First-principles data

1. an extra N atom in amorphous Ti37Al27C36, in one cell, at the most stable site, with nearby atoms Al 2.06, Ti 2.06, Ti 2.09, Ti 2.09, Ti 2.10, Ti 2.14 Å away, without zero-point energy: PBEsol on rescaled r²SCAN geometries (remark: not checked against measurements; a most stable site has a host atom moved to another place, and a lower one may have been missed; a learned potential made the glass) ΔE_sol per atom from N2(g) at the lowest-energy site -2.28 eV
2. single O atom inserted into amorphous W2N, single cell, lowest-energy site, W neighbors at 2.09, 2.16, 2.22 and 2.25 Å, no ZPE: PBEsol on rescaled r²SCAN geometries (remark: not checked against measurements; a site's energy may be too low, if the glass itself settled; a cell of the glass isn't fully settled; a most stable site has a host atom moved to another place, and a lower one may have been missed; a learned potential made the glass) absorption energy per atom at the most stable site relative to triplet-state O2 gas -3.74 eV
3. an extra B atom in amorphous Ta2N, in one cell, at the most stable site, with nearby atoms Ta 2.30, Ta 2.33, Ta 2.40, Ta 2.42, Ta 2.43, Ta 2.44, Ta 2.56, Ta 2.62 Å away, without zero-point energy: r²SCAN (remark: not checked against measurements; a site's energy may be too low, if the glass itself settled; a most stable site has a host atom moved to another place, and a lower one may have been missed; a learned potential made the glass) solution energy at the most stable site per atom, relative to α-rhombohedral B -1.96 eV
4. single He atom inserted into amorphous Ta4N5, no ZPVE, mean of per-cell values: PBEsol on rescaled r²SCAN geometries (remark: not checked against measurements; a cell of the glass isn't fully settled; a learned potential made the glass) E_sol per atom at the most stable site, He gas reference 0.68 eV